{"formula": "an N vacancy near the interface of Si3N4 on Si(111)", "case": "3.6 Å into the amorphous Si3N4 from interface 2, at a site bonded to 3 Si", "xc": "HISS", "remark": "one site in one model; one charge is only metastable; the glass itself may hold the carrier; includes a wider rearrangement of the stack; its rebonding leaves an atom further out short of a bond; not converged with the cell's size; the same calculation in HSE06 missed its lab check", "transition level above valence band of Si (+1/-1) [eV]": 1.45}
{"formula": "amorphous-phase Ga2O3", "case": "Ga atom (bonded to 4 O; 3.45 Å from the defect) at an O vacancy holding one H (charge -1; as H on metal; the missing O was bonded to 3 Ga; nearest metals Ga at 1.1 Å, Ga at 1.6 Å, Ga at 2.5 Å, Ga at 3.1 Å and Ga at 3.4 Å)", "xc": "r²SCAN", "remark": "such values missed their lab check; a learned potential made the glass; metals trap two of the electrons, and in HSE06 such forms are almost never as stable as charge +1", "quadrupole coupling C_Q of ⁷¹Ga [MHz]": 26.4, "field-gradient asymmetry η": 0.84}
{"formula": "indium gallium zinc oxide", "sg": "R3m", "case": "phosphorus dopant on an indium site (P_In), ordered cell, q = +2, no phonon-electron scattering, n_def = 1e20 cm⁻³, isotropic average", "xc": "PBEsol (partly with r2SCAN force constants) + T-matrix and Boltzmann transport", "remark": "the same calculation in r2SCAN missed its lab check on dopants that give free carriers; the defect's scattering is probably a little low; the real, disordered material conducts heat much less well; probably a little high, from the phonon mesh", "reduction of the lattice thermal conductivity at 300 K [%]": 19, "added thermal resistivity at 300 K [m K/kW]": 9.8}
{"formula": "gaseous Mo(CO)(PH3)", "case": "name: carbonyl(phosphine)molybdenum", "xc": "CCSD(T)//ωB97X-D3(BJ)", "remark": "not checked against measurements; a ground state's spin is unsure; the neutral has a lower form", "vertical ionization energy [eV]": 6.62, "vertical electron affinity [eV]": 0.87, "adiabatic electron affinity (the anion is rearranged) [eV]": 2.36}
{"formula": "adsorbed AlH2Cl on Al/Co-terminated CoAl(110)", "xc": "optB88-vdW//rev-vdW-DF2", "remark": "the same calculation in rev-vdW-DF2 missed its lab check on binding energies", "harmonic free energy of adsorption at 10 Pa (200 °C) [eV]": -2.15, "harmonic free energy of adsorption at 10 Pa (300 °C) [eV]": -1.92, "harmonic free energy of adsorption at 10 Pa (400 °C) [eV]": -1.68}
{"formula": "Y-substituted CaTiO3 perovskite (2 Y replacing Ca, 1 Ca vacancy, 8-f.u. cell)", "case": "most stable configuration found, stress-free, Pm symmetry, pseudocubic setting (a ≤ b ≤ c)", "xc": "r2SCAN+rVV10", "remark": "not checked against measurements; the perovskite cell's tilts and polarity may come from its cation order; the cell is polar, so this may be a frozen ferroelectric's response; includes local shifts around the defects", "ionic polarization from formal charges [μC/cm²]": 19.3}
{"formula": "ZrO2:Ce (Pca2₁, Ce on 6.25% of cation sites)", "case": "(111) film, +2% epitaxial strain, one Zr30Ce2O64 SQS supercell", "xc": "LDA", "remark": "not checked against measurements", "mean static permittivity (at fixed strain)": 28.6, "static permittivity normal to the film (at fixed strain)": 27.7, "mean optical permittivity": 5.65, "static permittivity along the long axis a (at fixed strain)": 23.6, "static permittivity along b (at fixed strain)": 30.7, "static permittivity along the polar axis c (at fixed strain)": 31.6}
{"formula": "single Rh adatom at an A-type step on Rh(111) with Al in every other edge site", "xc": "r2SCAN+rVV10", "remark": "this method missed its lab check on metal adatoms; the slab's magnetism may be an artefact; the added element's arrangement is assumed", "adsorption energy at the step's foot, from the free atom (negative if bound) [eV]": -5.528}
{"formula": "gallium arsenide", "case": "arsenic-on-gallium antisite (As_Ga), total spin moment of 0 μB in the +2 charge state and 1 μB in the +1 charge state", "xc": "HISS + one-dimensional multiphonon theory with HSE06 coupling", "remark": "from an extrapolated curve; other routes probably dominate; such values missed their lab check badly, and real capture can be far faster", "direct multiphonon capture cross-section at 300 K (electron capture at charge +2) [cm²]": 1.8e-24}
{"formula": "diamond cubic Si", "sg": "Fd-3m", "case": "Ge on Si's site next to interstitial H, net spin 1 μB at charge 0 and 0 μB at charge -1, in a metastable form at charge 0", "xc": "HSE", "remark": "one charge is never the lowest (negative U); such values missed their lab check", "relaxation energy (charge 0, from the geometry of charge -1) [eV]": 0.13, "Huang Rhys factor (charge 0, from the geometry of charge -1)": 6.9, "effective phonon energy (charge 0, along the 0/-1 configuration coordinate) [meV]": 18, "relaxation energy (charge -1, from the geometry of charge 0) [eV]": 0.15, "Huang Rhys factor (charge -1, from the geometry of charge 0)": 7.6, "effective phonon energy (charge -1, along the 0/-1 configuration coordinate) [meV]": 19}
{"formula": "4H-silicon carbide", "sg": "P6_3mc", "case": "carbon divacancy (V_C–V_C), 4H polytype, charge -1, spin 1/2, on the quasi-cubic site of C and the quasi-cubic site of C, about C1 symmetry, nucleus: Si with 3 C at 1.88 to 1.89 Å, with the most spin", "xc": "DD-PBE0 on HSE06 geometries", "remark": "the isotropic part lacks core polarization", "isotropic ²⁹Si hyperfine coupling a [MHz]": -389, "axial ²⁹Si hyperfine coupling b (A∥ = a + 2b) [MHz]": -43.7}
{"formula": "nickel monoaluminide", "sg": "Pm-3m", "case": "tin dopant on a nickel site (Sn_Ni), rich limits from the elemental reference phases or the onset of spontaneous vacancy formation, neglecting secondary compound phases", "xc": "optB86b-vdW on r2SCAN geometries", "remark": "not checked against measurements", "solution energy (Ni-rich, Sn from bulk Sn) [eV]": 3.54, "solution energy (Al-rich, Sn from bulk Sn) [eV]": 2.48}